Computed values

| crystal | symmetry | case | method | result | experimental value |
|---|---|---|---|---|---|
| LiI·H2O | Pmma | - | rev-vdW-DF2 | density 3.19 g/cm³; energy above competing phases 47 meV/atom | LiI(H2O) (phase not stated): density = 3.13 g/cm³ |
| WSiO4 | C2/m | - | PBEsol | density 8.14 g/cm³; states at Fermi level 0.07 per eV per atom | - |
| SrCuH3 | Pm-3m | - | r2SCAN | density 4.89 g/cm³; energy above competing phases 47 meV/atom; cohesive energy 2.91 eV/atom; states at Fermi level 0.05 per eV per atom | - |
| LuIn11P12S48 | P2 | no spin | r²SCAN+rVV10 | density 3.20 g/cm³; cohesive energy 3.64 eV/atom | - |
| CaCu5 | P6/mmm | - | r2SCAN | density 6.72 g/cm³; cohesive energy 3.71 eV/atom; states at Fermi level 0.38 per eV per atom | - |
| Li5MgSn2 | I-42d | - | r2SCAN | density 3.31 g/cm³; energy above competing phases 0 meV/atom; cohesive energy 2.44 eV/atom; states at Fermi level 0.28 per eV per atom | - |
| CoHf2Te2 | P63/mmc | - | r²SCAN+rVV10 | density 9.16 g/cm³; energy above competing phases 439 meV/atom; cohesive energy 4.99 eV/atom; states at Fermi level 0.59 per eV per atom | - |
| HgTe | Pm-3m | - | r²SCAN+rVV10 | density 10.27 g/cm³; energy above competing phases 409 meV/atom; cohesive energy 1.38 eV/atom; states at Fermi level 0.73 per eV per atom | HgTe (F-43m): cohesive energy = 1.6 eV per atom (298 K); HgTe (coloradoite, F-43m): density = 8.07 g/cm³ (natural mineral, specific gravity) |
| D019 MoCo3 | - | - | r2SCAN | density 9.82 g/cm³; energy above competing phases 102 meV/atom; cohesive energy 4.85 eV/atom; states at Fermi level 0.69 per eV per atom | - |
| Li2PtTe | Cmcm | - | r²SCAN+rVV10 | density 7.39 g/cm³; cohesive energy 3.70 eV/atom; states at Fermi level 0.132 per eV per atom | - |
| ScIBr | P-1 | - | r²SCAN+rVV10 | density 4.59 g/cm³; cohesive energy 3.91 eV/atom | - |
| Li2CuCoO4 | P2/m | no spin | r²SCAN+U | density 4.92 g/cm³; states at Fermi level 0.351 per eV per atom | - |